Computed values

barium strontium hafnium oxide BaSr$_{2}$Hf$_{3}$O$_{9}$ (P4/mmm, #123), P$_{\mathrm{O}}$ center (site 2 of 4), on 1 of 18 sublattice sites by SevenNet-l3i5+D3(BJ) (machine-learned potential) => substitution energy 6.9 eV
magnesium zinc oxide Mg$_{2}$Zn$_{3}$O$_{5}$ (R3m, #160), N$_{\mathrm{O}}$ center (site 4 of 5), on 1 of 15 sublattice sites by GGA-PBE => substitution energy 4.8 eV
cubic indium mononitride, Mg$_{\mathrm{In}}$ center, on 1 of 16 sublattice sites by LAK (remark: doubtful: it includes the strain energy of another functional's geometry) => substitution energy 0.1 eV
Na2CO3 (C2/m), B substituting for C, 1 in 8 by GGA-PBE => substitution energy -0.6 eV
YPdAl (P31m), Li substituting for Pd (9-fold site), 1 in 9 by GGA-PBEsol => substitution energy 2.1 eV
Cu$_{3}$Co$_{3}$S$_{4}$Se$_{2}$ (P3m1, #156), Zn$_{\mathrm{Co}}$ center (site 2 of 3), on 1 of 9 sublattice sites by GGA-PBE => substitution energy -0.2 eV
WMoAl$_{10}$ intermetallic (P312, #149), Ga$_{\mathrm{Al}}$ center (site 3 of 5), on 1 of 30 sublattice sites by MACE-MPA-0 (machine-learned potential) => substitution energy 0.2 eV
Sn2SSe (Pmn21), Cl substituting for S, 1 in 8 by r²SCAN+SOC (remark: doubtful: it includes the strain energy of another functional's geometry) => substitution energy 0.3 eV
sodium cobalt tin oxide Na$_{2}$CoSnO$_{4}$ (C2/m, #12), Al$_{\mathrm{Co}}$ center, on 1 of 4 sublattice sites by r²SCAN (remark: doubtful: it includes the strain energy of another functional's geometry) => substitution energy -3.2 eV
InGaAsSb (R3m, #160), Sn$_{\mathrm{As}}$ center, ε$_{biaxial}$ = +1.5%, strain plane (0001) in the ordered-cell basis, doping level 1/7 by GGA-PBEsol (remark: doubtful: it includes the strain energy of another functional's geometry) => substitution energy 0.3 eV
Mo3B (Cmcm), N substituting for B, 1 in 6 by GGA-PBE => substitution energy 1.2 eV
Sn$_{2}$SiGe$_{3}$ (P3m1, #156), Al$_{\mathrm{Sn}}$ center (next to 3 Ge and 1 Sn), on 1 of 12 sublattice sites by GGA-PBE => substitution energy -0.5 eV
Cd$_{3}$Se$_{2}$Te (P3m1, #156), S$_{\mathrm{Se}}$ center (site 1 of 2), on 1 of 18 sublattice sites by r²SCAN+D4 (remark: doubtful: it includes the strain energy of another functional's geometry) => substitution energy -0.1 eV
HfPt$_{2}$SeTe$_{5}$ (P3m1, #156), I$_{\mathrm{Te}}$ center (site 4 of 5), on 1 of 20 sublattice sites by PET-OMAD-S (machine-learned potential) (remark: doubtful: it includes the strain energy of another functional's geometry) => substitution energy 0.3 eV
Sn2S3Se (Imm2), Te substituting for Se, 1 in 4 by GGA-PBE => substitution energy 0.6 eV
Ba2ScTaO6 (P4/mmm), N substituting for O (next to 1 Ta), 1 in 24 by MACE-MPA-0 (machine-learned potential) => substitution energy 4.4 eV
carborundum (I$\bar{4}$m2, #119), N$_{\mathrm{C}}$ center, +1% biaxial strain in the (001) plane, 1/27 doping by PET-OMat-S (machine-learned potential) => substitution energy -1.3 eV
potassium mercury arsenide KHgAs (P6$_{3}$/mmc, #194), Al$_{\mathrm{Hg}}$ center, on 1 of 8 sublattice sites by r²SCAN => substitution energy 0.2 eV
barium tantalum tin oxide Ba$_{2}$TaSnO$_{6}$ (P4/mmm, #123), Sb$_{\mathrm{Sn}}$ center, on 1 of 4 sublattice sites by LDA (remark: doubtful: it includes the strain energy of another functional's geometry) => substitution energy 1.4 eV
copper tin phosphide Cu$_{4}$SnP$_{10}$ (R3m, #160), Ge$_{\mathrm{P}}$ center (site 1 of 4), on 1 of 20 sublattice sites by LDA (remark: doubtful: it includes the strain energy of another functional's geometry) => substitution energy 1.1 eV
nevskite (BiSe) (P-3m1), S substituting for Se (site 1 of 3), 1 in 18 by LDA (remark: doubtful: it includes the strain energy of another functional's geometry) => substitution energy -0.1 eV
elemental selenium (C2, #5), As$_{\mathrm{Se}}$ center (site 2 of 2), +2% biaxial strain in the (11$\bar{2}$0) plane, 1/24 doping by GGA-PBEsol => substitution energy 0.3 eV
gallium aluminum arsenide Ga$_{2}$AlAs$_{3}$ (P3m1, #156), Si$_{\mathrm{Ga}}$ center (site 1 of 2), on 1 of 8 sublattice sites by r²SCAN => substitution energy 1.7 eV
Mg$_{4}$SnSiO$_{8}$ (F$\bar{4}$3m, #216), Ga$_{\mathrm{Mg}}$ center, on 1 of 8 sublattice sites by GGA-PBE => substitution energy 3.7 eV